Simulation summary

HSE06-D3(BJ)//r²SCAN+rVV10 predicts that the reaction AlCl3(g) → AlCl2* + Cl* (dissociative adsorption; AlCl2 goes to the N rest atom and Cl to the Al adatom) at an adatom and the nearest rest atom (bare Al and bare N) on bare AlN(000-1) with a (2×2) Al adatom reconstruction (1.00 nm² cell) (remark: its k-points omit Γ, so the gap may be too wide) has a calculated thin-slab band gap including surface states before the reaction of 2.32 eV, a position of the slab's highest filled level on the vacuum scale prior to the reaction step of -4.70 eV, a pre-reaction slab LUMO (vs. vacuum) of -2.38 eV, a calculated thin-slab band gap with surface states for the activated complex of 2.94 eV and a calculated band gap of the thin slab with adsorbed products (surface states included) of 3.88 eV. binary-encounter-Bethe (BEB) theory on G0W0 levels//ωB97X-D3(BJ) gives gaseous SeH(NiPr2) (name: (diisopropylamido)hydridoselenium) (remark: not checked against measurements) a total ionization cross section at an incident electron energy of 10 eV of 0.540 Å², a total ionization cross section at an incident electron energy of 12 eV of 1.42 Å², a total ionization cross section at an incident electron energy of 15 eV of 4.08 Å², a total ionization cross section at an incident electron energy of 20 eV of 9.80 Å², a total ionization cross section at an incident electron energy of 30 eV of 17.8 Å² and a total ionization cross section at an incident electron energy of 50 eV of 24.0 Å². r²SCAN ΔSCF on HSE06 geometries predicts that an Al atom (bonded to 1 H at 1.61 Å and 4 O at 1.83 to 1.99 Å; bonded to the added H; 4.7 Å into the amorphous Al2O3 from the interface at the Ga face (0001) of GaN) at interstitial H (charge -1; 4.2 Å into the amorphous Al2O3 from the interface at the Ga face (0001) of GaN) in a stack of Al2O3/GaN(0001) stack (remark: atoms' shifts narrowly missed their lab check; one small model of the interface; the glass has partly ordered; the frozen core made Al's shifts 12% off in test molecules) has an Al 2p BE shift vs. the same atom without the defect of -1.41 eV. PBEsol on HSE06 geometries gives the Mn_Ga–As_N complex in wurtzite gallium(III) nitride (space group P6_3mc) (charge +1, spin 3/2, about Cs symmetry, nucleus: Ga with 4 N at 1.94 to 1.99 Å, 3.19 Å from the atom with the most spin, mean of 2 alike) a nuclear quadrupole coupling constant (NQCC) of gallium-69 of 11.4 MHz and a net unpaired spin inside the atomic Voronoi polyhedron of 0.005 electrons. LC-ωPBE-D3(BJ)/SMD//B3LYP-D4 gives cleavage of the Si-N bond of SiF3-N(SiH3)2, a cluster model of Si3N4, by ethanoic acid in aqueous solution (3 further explicit waters, etchant at 1 mol/L, associative path) (remark: this method missed its lab check) a free energy of the adduct INT4 relative to the isolated reactants at 25 °C of -1.1 kJ mol⁻¹, a Gibbs energy of the fifth transition state relative to the separated reactants, Si-N breaks and H transfer, 25 °C of 17.9 kJ mol⁻¹ and a G_rel of the product complex (25 °C, reference: infinitely separated reactants) of -2.2 kJ mol⁻¹. r2SCAN predicts that an H interstitial near the interface of fully strained Al0.5Ga0.5N on GaN(0001) (2.7 Å into the GaN from interface 1, the Ga face, (0001), of GaN against Al0.5Ga0.5N, bonded to 1 N at charge +1, bonded to 3 Ga at charge -1, Fermi level at the VBM of GaN, against H2 molecules) (remark: one site in one model; its depth differs with its charge; not checked against measurements) has a formation energy for a defect charge of -1 of 4.40 eV. r²SCAN ΔSCF on r²SCAN+rVV10 geometries predicts that a surface O atom (bonded to 2 H and Hf; donating an H bond to O; 0.3 Å below the adsorbate-free surface's top heavy atom) beside reacted HBr (split into Br (on Hf) and H (on O)) on HfO2(-111) (monoclinic, hydroxylated, 2.3 terminal OH + 2.3 bridging OH + 2.3 H2O per nm²) (coverage 0.76 per nm²) (remark: its lab check passed, but had no case like this; other products may be lower) has an O 1s binding energy (referenced to the vacuum level of the adsorbate-free surface, calibrated to one measured line) of 538.42 eV, an O 1s CLS relative to the substrate component of 3.68 eV, an initial-state component of the O 1s binding energy shift with respect to the substrate line of 1.94 eV and an O 1s core-level shift from the substrate line (final-state part only) of 1.74 eV. PBEsol predicts that Fe (space group Im-3m) (in shear on (123) along [-1-11], other stresses relaxed) has a shortest Fe–Fe bond length at peak stress among bonds present in the unstrained crystal of 2.38 Å and a longest Fe–Fe bond length at peak stress (bonds as defined in the unstrained crystal) of 3.10 Å. r2SCAN predicts that an O atom (bonded to 1 In and 2 Ga; 3.38 Å from the defect) at interstitial H (charge +1; as a hydroxyl; nearest metals Ga at 2.4 Å, In at 2.6 Å, Ga at 3.1 Å, Ga at 3.2 Å and In at 3.2 Å) in a-InGaO (In:Ga = 1:2) (remark: such values missed their lab check; a learned potential made the glass; includes a lasting rearrangement of the glass) has a ¹⁷O quadrupolar coupling constant C_Q of 5.46 MHz and a quadrupolar asymmetry of 0.65. HSE06 on r²SCAN geometries gives a Zn atom (neighbours O at 1.89, 1.91 and 1.92 Å; nearest metal Zn at 3.05 Å; 2.2 Å from the defect) at an O vacancy (charge +2; the missing O was bonded to 2 Ga and 1 Zn; nearest metals Zn at 2.2 Å, Ga at 2.7 Å, Ga at 3.3 Å, Ga at 3.5 Å and Zn at 3.5 Å) in a-GaZnO (Ga:Zn = 2:1) (remark: such values missed their lab check; a learned potential made the glass) a ⁶⁷Zn NMR quadrupolar coupling parameter C_Q of 47.9 MHz and a quadrupolar asymmetry of 0.15. PBEsol predicts that the band of the Al-O stretch of OH bonded to two Al (2 modes per cell) at the reacting site after the step O-H* + Si(nPr)Cl3 → O-Si(nPr)Cl2* + HCl on hydroxylated α-Al2O3(0001), with 15.3 bridging OH per nm² (1.4 nm² cell) (remark: not checked against measurements; the product may have lower forms; less sure, as it couples to atoms that were held) has an absolute IR intensity A per cell (E-field perpendicular to the surface) of 10 km/mol. r2SCAN gives Cu substituting for Ti at the Σ5 (210)[001] symmetric tilt grain boundary in rock-salt TiN (one solute atom per 0.80 nm²) (remark: not checked against measurements) a free-surface minus interface segregation energy per solute atom (Rice-Wang, negative = embrittling), with the solute at its as-cleaved surface site of -0.39 eV, a ΔW_sep (solute at its as-cleaved surface site) of -0.08 J/m^2 and an E(solute at its as-cleaved free-surface site) − E(solute substituted in bulk TiN) of -1.28 eV. PW6B95-D3(BJ)//ωB97X-D3(BJ) predicts that the gas-phase protolysis B(CH3)3 + HI → BI(CH3)2 + CH4 has a 298 K reaction enthalpy of -74.2 kJ mol⁻¹. PBEsol ΔSCF on r²SCAN geometries gives the V_Sc–F_O complex in cubic scandium(III) oxide (space group Ia-3) (charge -2, on the Sc site with 6 O at 2.12 Å, atom: O with 3 Sc at 1.97 to 2.08 Å, 2.4 Å from the defect) (remark: such values missed their lab check) an O 1s core-level shift relative to the perfect crystal of -1.14 eV. rev-vdW-DF2 gives the CCCCC adsorbate on the CoAl(110) slab with mixed Al–Co termination and a pre-existing I adlayer of 3.3 atoms/nm² (0.91 nm² cell) (remark: this method missed its lab check on clean surfaces) a formation energy relative to CH4(g) and H2(g) of 9.26 eV and a ΔE_ads relative to the clean surface (positive = weaker adsorption) of 0.94 eV. r²SCAN+rVV10 with PBEsol's Born charges and ε∞ predicts that a SrTiO3–CaTiO3 perovskite superlattice with (110) orientation (2 and 2 cation planes in turn, stress-free, space group P-1, pseudocubic axes a ≤ b, single domain at 0 K and fixed strain) (remark: this method missed its lab check; omits the quantum motion that keeps real SrTiO3 non-polar) has a dielectric constant κ normal to the layers, averaged over the field range ±1 MV/cm of 234, a change in cross-plane polarization from 0 to 1 MV/cm of 20.65 μC/cm2 and an energy storage density at 1 MV/cm perpendicular to the layers of 6.86 J/cm³.